Simulation summary

## ordered Ga0.5Al0.5As0.25Sb0.75 in P3m1, neutral Ga antisite on the Al site (Ga_Al) (site 2 of 2), 32-atom host supercell
r²SCAN results
average displacement of first-nearest-neighbor atoms away from the defect site: -0.009 Å
maximum host-atom displacement: 0.010 Å

## CaMgAl in C2/m, neutral Mg-on-Al antisite, 36-atom cell
r²SCAN results
average displacement of first-nearest-neighbor atoms away from the defect site: 0.047 Å
maximum host-atom displacement: 0.051 Å